{"formula": "(0001)-oriented β-Si3N4 with 6.0 NH2 and 6.0 NH surface species per nm²", "case": "band of the C-C stretch of CH3 bonded to C (mixed with the N-C stretch of CH3 bonded to N; one mode per cell) at the reacting site after the step N-Hf(NH2)(NEtMe)2* + NH3 → N-Hf(NH2)2(NEtMe)* + HNEtMe (earlier: Hf(NEtMe)4 binds at N-H and loses NEtMe as HNEtMe, then NH3 replaces the grafted group's NEtMe with NH2, releasing HNEtMe), cell area 1.5 nm²", "xc": "rev-vdW-DF2", "remark": "such values missed their lab check in r2SCAN+rVV10; the product may have lower forms", "wave number (harmonic) [cm-1]": 1024}
{"formula": "α-cristobalite SiO2(101) with 4.9 single silanols per nm²", "case": "gain peak (mostly the O-H stretch of OH bonded to Zr) in the infrared difference spectrum (after less before, reacting groups only, field normal to the surface, 20 cm-1 line width) of the step Zr-O-H* + HfCl4 → Zr-O-HfCl3* + HCl (earlier: ZrCl4 binds at O-H and loses Cl as HCl, then H2O replaces the grafted group's Cl with OH, releasing HCl (three times)), 1.6 nm² cell", "xc": "r2SCAN+rVV10", "remark": "such values missed their lab check in r2SCAN+rVV10; the product may have lower forms", "wave number (harmonic) [cm-1]": 3845}
{"formula": "O/Ru(0001) at θ = 1/4 ML, hcp hollow sites, (2×2)", "case": "band of the Hf-O stretch of O bonded to Hf and two Ru (one mode per cell) at the reacting site after the step HfCl4 → HfCl3* + Cl*, cell area 1.0 nm²", "xc": "DFT-PBEsol", "remark": "such values missed their lab check in r2SCAN+rVV10; the product may have lower forms", "wave number (harmonic) [cm-1]": 558}
{"formula": "Ge(100)-2×1 saturated with one SH and one H per dimer (SH groups aligned on one side of the row)", "case": "band of the Ge-S stretch of SH bonded to Ge (2 modes per cell) at the reacting site before the step S-H* + MoO2Cl2 → S-MoO2Cl* + HCl, cell area 1.3 nm²", "xc": "rev-vdW-DF2", "intensity-weighted harmonic frequency ΣI_iω_i/ΣI_i [cm-1]": 360}
{"formula": "4H-SiC", "sg": "No. 186", "case": "Mg replacing Si adjacent to Si on the C site (Mg_Si–Si_C), 4H polytype, charge +3, Cs symmetry, local vibrational mode: the 2nd highest of 4, mostly of atoms other than the defect's Si, in a phonon gap", "xc": "HSE06 at r2SCAN's lattice", "remark": "its lab check passed, but had no case like this", "wave number within the harmonic approximation [cm-1]": 684}
{"formula": "CuAu-I ordered InGaAs2", "sg": "P-4m2", "case": "vacancy of As next to interstitial H, In and Ga in alternate (001) planes (the real alloy is mostly random), charge +2, C2v symmetry, local vibrational mode: the highest of 3, an asymmetric In-H-In stretch", "xc": "RPBE at r2SCAN's lattice", "remark": "the structure may be metastable in r2SCAN; rough, as the stretch pulls hard on its neighbours", "ω_harm (64-site cell, 1 k-point) [cm-1]": 968}
{"formula": "hydroxylated monoclinic ZrO2(-111), with 4.5 bridging OH per nm²", "case": "band of the Hf-Cl stretch of Cl bonded to Hf (mixed with the Hf-O stretch of O bonded to Hf and three Zr; one mode per cell) at the reacting site after the step O-H* + O-HfCl3* → (O)2HfCl2* + HCl (earlier: HfCl4 binds at O-H and loses Cl as HCl), 1.3 nm² cell", "xc": "DFT-PBEsol", "remark": "such values missed their lab check in r2SCAN+rVV10; the product may have lower forms; less sure, as it couples to atoms that were held", "wave number (harmonic) [cm-1]": 346}
{"formula": "cubic InP", "sg": "No. 216", "case": "Mg replacing In adjacent to O replacing P (Mg_In–O_P), charge 0, C3v symmetry, local vibrational mode: the 3rd highest of 4, shared by the defect's Mg and O, in a phonon gap", "xc": "DFT-r2SCAN", "remark": "its lab check passed, but had no case like this", "wave number within the harmonic approximation [cm-1]": 214, "ω_harm (64-site cell, 1 k-point) [cm-1]": 216, "harmonic frequency ω with the defect oxygen atom labeled as ¹⁸O instead of ¹⁶O [cm-1]": 213, "ω_harm (²⁶Mg substituted for ²⁴Mg at the defect Mg) [cm-1]": 210}